Bi2RuFeO6 (R3, No. 146) / PET-OMat-S (machine-learned potential) / lowest zone-center optical phonon frequency (negative if imaginary): 83.96 cm-1
AlBP2 (P-4m2, No. 115) / DFT-PBEsol / lowest zone-center optical phonon frequency (negative if imaginary): 180.1 cm-1
MgZnO2 (P-6m2) / revPBE+D3(BJ) / lowest zone-center optical phonon frequency (negative if imaginary): 191.3 cm-1
zinc germanium dinitride (ZnGeN2) (R3m, No. 160), sheared by +1.5% between the [11-20] and [1-100] axes / revPBE+D3(BJ) / lowest zone-center optical phonon frequency (negative if imaginary): 116.3 cm-1
PdCuAl2 (P-3m1, No. 164), lattice parameters set to AuCuAl2 values / DFT-PBEsol / lowest zone-center optical phonon frequency (negative if imaginary): 130.5 cm-1
Hf2TiSnO8 (P-42m, No. 111) / MACE-MPA-0 (machine-learned potential) / lowest zone-center optical phonon frequency (negative if imaginary): -45.06 cm-1
NaInBr4 (P3m1), -1.5% uniaxial strain along [11-20] / SevenNet-l3i5+D3(BJ) (machine-learned potential) / lowest zone-center optical phonon frequency (negative if imaginary): 39.46 cm-1
HfZrS4 (P-3m1, No. 164), (0001) in-plane biaxial strain of +1.5% / SevenNet-l3i5+D3(BJ) (machine-learned potential) / lowest zone-center optical phonon frequency (negative if imaginary): 31.22 cm-1